DFT results

## bare α-Al$_2$O$_3$(0001) slab, ordered monolayer of the carboxylic acid C13H26O2 (R-COOH → RCOO* + H*, R = dodecyl, H* on a surface anion), 5.11 molecules/nm², 1 per cell
rev-vdW-DF2 results
remark: not checked against measurements
energy of reaction per attached molecule starting from the unfunctionalised substrate and the gas (negative if downhill): -3.04 eV
energy change per unit area on reaction of the gas with the uncoated surface (negative if energy is released): -15.5 eV/nm²

## unmodified copper (111), ordered monolayer of the carboxylic acid C5H10O2 (R-COOH → RCOO* + ½ H2, R = butyl), 3.64 molecules/nm², 1 per cell
r2SCAN+rVV10 on rev-vdW-DF2 geometries results
remark: not checked against measurements
energy of reaction per attached molecule starting from the unfunctionalised substrate and the gas (negative if downhill): -1.10 eV
work function of the surface without the monolayer: 4.95 eV